Computed values

Hf5Te4 (space group I4/m) by r²SCAN → Fermi velocity (RMS average) 3.35 10⁵ m/s, Drude plasma frequency for E ∥ a 2.68 eV, b-axis plasma frequency 2.68 eV, plasma frequency along the c axis 2.71 eV
Na2Li2NbO4 (space group I4/mmm, #139) by r²SCAN → V/N 10 Å^3/atom
Ca2LuS3 (space group P-3m1, #164) by r2SCAN, for the best-conducting or the mean polarisation → photon energy at which the interband ε_2 reaches 1 for the best-conducting or the mean polarization 0.82 eV, lowest plasmon resonance energy (max-conductivity or avg. polarization) 1.94 eV
Nd2Bi (space group I4/mmm, #139) by r2SCAN+rVV10 (remark: 4f moments left out) → highest magnetic moment on any atom 0.25 μB, net magnetization 0.10 T, abs((N_↑ − N_↓)/(N_↑ + N_↓)) at E_F 34 %, E(lowest non-FM order) − E(FM) 7 meV per magnetic atom
Cs3InAs2 (space group Pbca) by r2SCAN+rVV10 → density 4.46 g/cm^3, signed distance to the hull of all other phases (positive above) 27 meV atom⁻¹, cohesion energy 2.45 eV/atom
tristrontium tungstate (Sr3WO6) (space group P43, #78), temperature: 300 by Boltzmann equation in PBEsol → mean frequency-normalised phonon broadening at 300 K from Boltzmann transport with the PBEsol functional 4.65 %, relative contribution of phonon coherences to the lattice thermal conductivity at 300 K (BTE, PBEsol) 48.62 %
In4S3 (space group Pnnm, #58), temperature: 600, bands: hse06, carriers: electrons, doping: 19 by strained cells' levels (r2SCAN, without spin-orbit coupling) → deformation potential Ξ of the conduction band 2.0 eV
BaSr2CaSnSeS4 (space group Cmc21, #36) by r2SCAN+rVV10 → V/N 28 Å^3/atom
KAlSb4 (space group Pnma) by r2SCAN+rVV10 → magnetization M 0.0 μB/atom
trineptunium octoxide (Np3O8) (space group Pm, #6) by Meep, on r2SCAN with the gap of HSE06 → polarization extinction ratio (PER) of the wire grid at 365 nm 4.4 dB, wire-grid polarizer transmittance at 365 nm 88 %
HfTi3TaN5 (space group Cm) by r²SCAN → compression modulus 294 GPa
ordered Na0.125Li0.875Mg0.5Cd0.5Bi (space group I-4m2, #119) by HSE (remark: without spin-orbit coupling) → calculated band-gap energy 0.3 eV
Li3MgZrNb3W4O24 (space group R3, #146) by r²SCAN (remark: without LO-TO splitting) → highest optical phonon frequency at Γ 980 cm^-1
(10-10) K6O surface (space group P-3m1, #164) by r²SCAN (remark: perhaps lowered by a distortion) → surface energy γ 0.1 J m⁻²
CrZrSbO6 (space group P-31c) by r2SCAN+U → highest magnetic moment on any atom 2.43 μB, net magnetization 0.00 T, E(lowest non-FM order) − E(FM) -4 meV per magnetic atom
langbeinite-type Cs2Mg2W3O12 by r2SCAN+U → formation energy per atom -2.5 eV/atom